First-principles data

| formula | functional | remark | thermochemical threshold energy at 0 K [eV] |
|---|---|---|---|
| gas-phase ion-pair formation e⁻ + GaMe(NEt2) → GaMe⁺ + NEt2⁻ + e⁻ | PBE0-D3(BJ)//ωB97X-D3(BJ) | not checked against measurements | 8.64 |
| dissociative attachment process e + AlCl(AsH3) → Cl + Al(AsH3)⁻ in the gas phase | B2GP-PLYP-D3(BJ)//ωB97X-D3(BJ) | not checked against measurements | 4.59 |